Simulation summary

Q: What does r²SCAN+U give for double perovskite Ca2NiWO6?
A: The ΔHf is -2.63 eV atom⁻¹.

Q: What does DFT (r2SCAN) give for RbLuO2 [R-3m]?
A: The ΔHf is -2.95 eV atom⁻¹.

Task: estimate the DFT (r2SCAN) result for CuBSeS [I212121].
Answer: ΔHf -0.31 eV atom⁻¹

Task: estimate the r²SCAN+rVV10 result for Sr2Bi2O2Se3 [C2/m].
Answer: ΔHf -1.72 eV atom⁻¹

Task: estimate the DFT (r2SCAN) result for Zr2Sn3Si [Pmma].
Answer: ΔHf -0.39 eV atom⁻¹

Task: estimate the HSEsol result for Cd3ZnS4 [P-43m].
Answer: ΔHf -0.80 eV atom⁻¹

Task: estimate the hybrid DFT (HSE06) result for K2PdS2 [Immm].
Answer: ΔHf -1.04 eV atom⁻¹

Task: estimate the DFT (r2SCAN) result for Ca2Sc2Sn2O [I4/mmm].
Answer: ΔHf -1.55 eV atom⁻¹

Q: What does DFT (r2SCAN) give for SnTe2 [I-42d]?
A: The ΔHf is -0.15 eV atom⁻¹.

Task: estimate the DFT (r2SCAN) result for Na2Pd3Sn5 [Cmc21].
Answer: ΔHf -0.39 eV atom⁻¹

Task: estimate the DFT (r2SCAN) result for LuBeGe [P-6m2].
Answer: ΔHf -0.69 eV atom⁻¹

Q: What does DFT (r2SCAN) give for SrRh6B4 [P6/mmm]?
A: The ΔHf is -0.47 eV atom⁻¹.